Calculated properties

In8PAs3Sb4 (Pm), neutral vacant As site (site 3 of 3), 32 atoms/cell | r2SCAN | average outward displacement of the defect's nearest neighbors -0.263 Å | maximum host-atom displacement Δr_max 0.974 Å
BaGa2Ge2 (P-3m1) | BLYP | average DOS within approximately ±0.2 eV of the Fermi level 0.227 states/eV per atom
Ag2Au2GeSb3 (P4/mmm) | rMS-RPBEl | average DOS within approximately ±0.4 eV of the Fermi level 0.474 states/eV per atom
ZrSnS4 (C2/m) | HSE06+D3(BJ) (remark: doubtful: differences from other cells or methods may come from unequal k-meshes, smearings or other settings) | CBM effective mass 0.83 m₀
Ag3Cl5 (C2/m) | PBEsol | formation energy from the elements -0.4 eV/atom
ordered Hf0.5Ti0.5Se2 (P2/m), substitutional vanadium impurity at the Ti site, on 1 of 4 sublattice sites | r2SCAN | average DOS within approximately ±0.4 eV of the Fermi level 0.237 states/eV per atom | spin polarisation in the vicinity of the Fermi level 42.89 % | total spin moment m_s of the cell 1.47 Bohr magnetons | largest atomic spin magnetic moment 1.610 Bohr magnetons
Sc2Ge3S3Te3 (R3m), substitutional Mg impurity at the Sc site (3-fold site), on 1 of 6 sublattice sites | r²SCAN+rVV10 | energy of substitution 0.9 eV
La3ScO6 (Amm2) | HSE12s+SOC | calculated band gap E_g 5.3 eV